Simulation summary

Crystal	Symmetry	Functional	Result	measured
δ-niobium dihydride	-	PBEsol, fully quasi-harmonic	mean linear thermal expansion at 300 K in the full quasi-harmonic approximation by PBEsol 5.0 10⁻⁶/K	-
antiperovskite Nd$_{3}$AlN	-	PBEsol	mean linear thermal expansion at 300 K in the full quasi-harmonic approximation by PBEsol 7.3 10⁻⁶/K; share of the other modes' expansion at 300 K that stiffening modes cancel, by PBEsol 3 %	-
cubic Ta-Tc compound TaTc	Pm$\bar{3}$m	PBEsol, fully quasi-harmonic	mean linear thermal expansion at 300 K in the full quasi-harmonic approximation by PBEsol 5.1 10⁻⁶/K	-
layered alpha-lithium aluminate	-	PBEsol	mean linear thermal expansion at 300 K in the full quasi-harmonic approximation by PBEsol 13.8 10⁻⁶/K; share of the other modes' expansion at 300 K that stiffening modes cancel, by PBEsol 0.0 %	LiAlO2 (phase not stated): linear thermal expansion coefficient 12.4 10⁻⁶/K (298 to 1273 K)
orthorhombic Cu1 P3 Si4	Pmm2	PBEsol	mean linear thermal expansion at 300 K in the full quasi-harmonic approximation by PBEsol 4.2 10⁻⁶/K; share of the other modes' expansion at 300 K that stiffening modes cancel, by PBEsol 20 %	-
cubic Mo-Zn compound MoZn$_{7}$	Fm$\bar{3}$m	PBEsol	mean linear thermal expansion at 300 K in the full quasi-harmonic approximation by PBEsol 16.9 10⁻⁶/K; share of the other modes' expansion at 300 K that stiffening modes cancel, by PBEsol 0.0 %; mismatch with 21 × 10⁻⁶/K of the mean linear thermal expansion at 300 K by PBEsol 5.6 10⁻⁶/K	-
VFeP	Pnma	PBEsol	mean linear thermal expansion at 300 K in the full quasi-harmonic approximation by PBEsol 7.5 10⁻⁶/K; share of the other modes' expansion at 300 K that stiffening modes cancel, by PBEsol 0.0 %	-
chromium aluminum carbide MAX phase	-	PBEsol	mean linear thermal expansion at 300 K in the full quasi-harmonic approximation by PBEsol 7.6 10⁻⁶/K; share of the other modes' expansion at 300 K that stiffening modes cancel, by PBEsol 0.0 %	linear thermal expansion coefficient 12.8 10⁻⁶/K (211 MAX phase, polycrystal, dilatometry)
trigonal protactinium ruthenium phosphide PaRu$_{2}$P$_{2}$	P$\bar{3}$m1	PBEsol	mean linear thermal expansion at 300 K in the full quasi-harmonic approximation by PBEsol 5.2 10⁻⁶/K; share of the other modes' expansion at 300 K that stiffening modes cancel, by PBEsol 6 %; absolute value of the mean linear thermal expansion at 300 K by PBEsol 5.0 10⁻⁶/K	-
rocksalt scandium phosphide	-	PBEsol	mean linear thermal expansion at 300 K in the full quasi-harmonic approximation by PBEsol 9.6 10⁻⁶/K; share of the other modes' expansion at 300 K that stiffening modes cancel, by PBEsol 0.0 %	-
inverse perovskite Ba$_{3}$PbO	Pm$\bar{3}$m	PBEsol, fully quasi-harmonic	mean linear thermal expansion at 300 K in the full quasi-harmonic approximation by PBEsol 18.9 10⁻⁶/K	-
hexagonal Hf-Pt-Al compound Hf$_{6}$PtAl$_{2}$	P$\bar{6}$2m	PBEsol	mean linear thermal expansion at 300 K in the full quasi-harmonic approximation by PBEsol 10.4 10⁻⁶/K; absolute value of the change of pressure for each kelvin at fixed volume and 300 K by PBEsol 3.67 MPa/K	-